Ga1 Mg1 Ru1 (110) (I4mm), 11.2 Å film by DFT-r2SCAN → mean NN distance 2.578 angstrom, distance between the top and bottom atomic planes of the slab 9.149 angstrom, shortest interatomic distance d_min 2.453 angstrom
dicalcium manganate (Cmce), Vac_O⁰ (6-fold site), 28-atom cell by DFT-r2SCAN (remark: not the ground state) → maximum host-atom displacement Δr_max 0.255 angstrom
Zr2WMo3 (R-3m) by DFT-r2SCAN → cell length a 5.368 angstrom, unit cell dimension c 13.24 angstrom, mass density 9.861 g/cm^3, mean NN distance 2.841 angstrom, mean bond length at the Mo site for 6-fold coordination 2.688 angstrom
Cu2 Ga1 Pd1 Sc4 (101̄0) (R3̄m), 4.0 Å film by HISS → DOS within ~0.2 eV of EF 0.655 states/eV per atom
Ag1 Ba1 Bi1 Te3 (010) (P2₁/m), 4.5 Å film by DFT-r2SCAN → CBM depth below vacuum 3.37 eV
Be2SeTe (P-4m2), neutral Be interstitial, 32-atom cell by DFT-r2SCAN → total magnetic moment per cell 0.000 μ_B, largest on-site spin moment 0.000 μ_B
Co3 Cu2 Ni5 (P3m1), Fe_Co (site 3 of 3), 8.33% Fe by DFT-r2SCAN → DOS within ~0.4 eV of EF 0.897 states/eV per atom, electron spin polarization in an energy window around EF -68.85 %, total magnetic moment per cell 37.16 μ_B, largest on-site spin moment 3.019 μ_B
barium zinc oxysulfide (Pca2₁), Sᵢ⁰, 32-atom cell, from the pure elements by DFT-PBEsol → ΔEf 0.71 eV
CdI2-type silicon disulfide, Se_Si, 1 in 9 by DFT (LDA) (remark: doubtful: it includes the strain energy of another functional's geometry) → energy of substitution 2.49 eV
CsFe2S3 (C2/m), neutral S vacancy (6-fold site), 24-atom cell, from the pure elements by DFT-HSE06 (remark: doubtful: it includes the strain energy of another functional's geometry) → ΔEf 1.69 eV
C4 Ge1 N8 Si1 (P4̄3m) by MS0 → formation energy per atom 0.08 eV/atom
Ag1 As2 La2 O1 (C2/m) by BEEF-vdW (remark: doubtful: it includes the strain energy of another functional's geometry) → formation energy per atom -1.68 eV/atom
Al3 La1 O6 (C2/c) by MACE-MPA-0 (machine-learned potential) → formation energy per atom -3.25 eV/atom
SrNi4P2 (P42/mnm), (001) surface, 8.7 Å film by r2SCAN+rVV10 → surface formation energy 1.67 J/m^2
Fe2Pd8Ag (C2/m), (100) surface, 13.2 Å film by DFT-HSE06 → DOS within ~0.2 eV of EF 0.326 states/eV per atom, electron spin polarization in an energy window around EF -37.32 %
Hf5 In2 (C2/m) by MACE-MPA-0 (machine-learned potential) (remark: without LO-TO splitting) → highest optical phonon frequency at Γ 131 cm^-1
WMo2Al (P42/mmc) by vdW-DF2 → DOS within ~0.4 eV of EF 0.478 states/eV per atom
V3Cu (Cmmm) by PET-MAD-S 1.6 (machine-learned potential) → V/N 12.8 Å3/atom
Ag1 Co2 Cu1 (112̄0) (R3̄m), 7.7 Å film by DFT-PBEsol → magnetization M 0.83 μ_B/atom
Sr2PdZn3Ga4 (C222), Al substituting for Ga (site 2 of 3), 1 in 12 by DFT-PBEsol → cell length a 6.157 angstrom, b lattice parameter 6.160 angstrom, unit cell dimension c 10.41 angstrom, average distance from the impurity site to the 4 nearest atoms 2.606 angstrom, volume change per atom -0.036 %
C3 Co1 N3 Sr3 (P6₃/m) by r2SCAN+rVV10 → V/N 17.4 Å3/atom
Hf2 Ir1 O8 W1 (Cmm2) by MACE-MPA-0 (machine-learned potential) (remark: without LO-TO splitting) → highest optical phonon frequency at Γ 688 cm^-1
Co1 Mo1 Ni1 (P3m1) by EAM (force field) → second-order elastic constant C11 182.0 GPa, second-order elastic constant C12 90.64 GPa, second-order elastic constant C13 72.43 GPa, second-order elastic constant C33 240.5 GPa, second-order elastic constant C44 29.79 GPa
As1 Ni5 (110) (C2/m), 12.2 Å film by DFT (LDA) → DOS within ~0.2 eV of EF 1.407 states/eV per atom